compound & space group & theory & formation energy referenced to the R3c phases of LiCaCl₃ and LiCaBr₃ [meV atom⁻¹] \\
\hline
ordered LiCaBr₁.₅Cl₁.₅ & P1 & rev-vdW-DF2 & 7.294 \\